DFT results

- Nb3 Rh1 [Fm-3m, cubic], neutral vacant rhodium site, supercell of 32 atoms, under niobium-rich conditions: DFT (r2SCAN) formation energy E_f 2.7 eV
- Au3 Ga6 Sr2 [P31m, trigonal], neutral vacant gallium site (3-fold site), pure-element reservoirs, 33-atom supercell: DFT (PBEsol) formation energy E_f 1.4 eV
- VSe2H, neutral H vacancy in a sheet, 48-atom cell, from the pure elements: PET-OMat-S (machine-learned potential) formation energy E_f -0.3 eV
- Ga2 Se2 Te1 [Cc, monoclinic], neutral tellurium on the gallium site (next to 3 Se and 1 Te), pure-element reservoirs, 40-atom supercell: DFT (r2SCAN) (remark: doubtful: it includes the strain energy of another functional's geometry) formation energy E_f 2.9 eV
- Br2 Hf1 I2 [P2/c, monoclinic], neutral vacant hafnium site, pure-element reservoirs, 30-atom supercell: rVV10 formation energy E_f 7.4 eV
- Co1 Hf1 Ni1 Si3 [R3m, rhombohedral], neutral interstitial cobalt, pure-element reservoirs, 24-atom supercell: hybrid DFT (HSE06) (remark: doubtful: it includes the strain energy of another functional's geometry) formation energy E_f -0.5 eV
- ZrSSe [Pmn21], neutral S vacancy (site 2 of 2), 24-atom cell, from the pure elements: PET-OMat-S+D3(BJ) (machine-learned potential) formation energy E_f 3.8 eV
- Co1 Ni5 Si6 [Pmm2, orthorhombic], neutral silicon on the nickel site (site 2 of 5), pure-element reservoirs, 48-atom supercell: DFT (PBEsol) formation energy E_f 3.1 eV
- Ag1 Ir1 Sc1 Zr1 [F-43m, cubic], neutral zirconium on the silver site, pure-element reservoirs, 32-atom supercell: optB88-vdW (remark: doubtful: it includes the strain energy of another functional's geometry) formation energy E_f 0.4 eV
- C2 N6 Ti7 V1 [P1, triclinic], neutral vacant titanium site (site 6 of 7), pure-element reservoirs, 32-atom supercell: DFT (r2SCAN) formation energy E_f 5.2 eV
- Al6 Ni5 Pt1 [P4/mmm, tetragonal], neutral nickel on the platinum site, pure-element reservoirs, 48-atom supercell: SevenNet-l3i5 (machine-learned potential) formation energy E_f 0.8 eV
- K2 P3 [Fddd, orthorhombic], neutral interstitial potassium, supercell of 40 atoms, under phosphorus-rich conditions: DFT (PBEsol) formation energy E_f 2.0 eV